compound & system & theory & remark & result \\
\hline
Ce-substituted Pca2₁ ZrO2, 25% of cation sites & stress-free, one quasi-random Zr24Ce8O64 cell, single domain, axis 1 the long one and 3 along the polarization as counted from fluorite & DFT-r2SCAN & not checked against measurements; the polar phase is strongly distorted & elastic stiffness constant C44 69 GPa; elastic stiffness constant C55 58 GPa; elastic stiffness constant C66 86 GPa \\
adsorbate-free monoclinic WO3(001) surface & ordered monolayer of the phosphonic acid C12H27O3P (R-PO(OH)2 → RPO3H* + H*, R = dodecyl, H* on a surface anion), 3.69 molecules per nm², 2 per cell & BEEF-vdW on rev-vdW-DF2 geometries & this kind of calculation missed its lab check; such changes were mostly too negative; protons moved, so the layer isn't quite the equation's product & work function shift ΔΦ on coating (vacuum-level step, excluding band bending) -2.03 eV \\
gas-phase reaction Mo(O)HBr2 → MoOBr + HBr & - & CCSD(T)//PBE0-D3(BJ) & not checked against measurements & ΔH(298 K) of reaction 251.6 kJ/mol \\
gas-phase dissociative electron attachment e⁻ + Mo(allyl)(CO) → Mo(CO)⁻ + allyl & - & CCSD(T)//ωB97X-D3(BJ) & not checked against measurements; some of this molecule's thresholds have a large triples correction; a ground state's spin is unsure & minimum energy thermochemically required for the reaction at 0 K 2.10 eV \\